DFT results

When Ga4BiSb3S8 (No. 166) is calculated with HSE06 (remark: doubtful: it includes the strain energy of another functional's geometry), the enthalpy of mixing ΔH_mix from the R-3m end members GaBiS2 and GaSbS2 is 2.558 meV/atom.